First-principles data

We ran mBJ on rhombohedral In6TeO12 in R-3 and found that its median energy of the optical transitions is 10.70 eV.
We ran r2SCANh on Au substituting for Tl in Cs2NaTlF6 in Fm-3m (1 in 4) and found that its calculated gap between filled and empty levels is 2.736 eV, its net spin moment of the cell is 2 μB and its largest spin moment on one atom is 1.120 μB.
When a W dopant on an Ag site (W_Ag) in tetragonal AgAlTe2 in I-42d (1 in 8) is calculated with HSE06 (remark: doubtful: it includes the strain energy of another functional's geometry), the substitution energy is 5.44 eV.
We ran PBEsol on rhombohedral Ti2Ru3Sb2 in R3m (remark: without LO-TO splitting) and found that its top optical phonon is 265 cm⁻¹.
When tetragonal Pd8SeS in P-4 is calculated with PET-MAD-S 1.6 (machine-learned potential), the volume is 15.5 Å³ per atom.
When tetragonal Na10AsPO8Te2 in P-4m2 is calculated with MACE-MPA-0+D3(BJ) (machine-learned potential), the transverse speed of sound in a polycrystal is 2.375 km/s and the elastic Debye temperature is 295.7 K.
When the tetragonal In2GaPSb2 (100) surface in I-4m2 (4.4 Å film) is calculated with HISS, the ionization potential is 5.27 eV.
We ran r2SCAN on the tetragonal Hf2NbAg (110) surface in P4/mmm (7.1 Å film) and found that its surface energy is 1.94 J/m².
When the tetragonal La2ScTe2S2 (100) surface in I4/mmm (9.5 Å film) is calculated with r2SCAN+D3(BJ)-ATM, the surface energy is 0.63 J/m².
We ran MS-PBEl on the tetragonal Mg4Rh5Zn (110) surface in P4/mmm (8.7 Å film) and found that its density of states within about 0.2 eV of the Fermi level is 0.617 states/eV per atom.
We ran r2SCAN on a (11-20) film of MoRuGe (about 8 Å thick (on the ordered crystal's own axes), with W for the outermost Ru) and found that its work function is 4.67 eV.
We ran r2SCAN on Cd substituting for Ag in AgIBr2 in C2/m (1 in 8) and found that its substitution energy is -0.69 eV.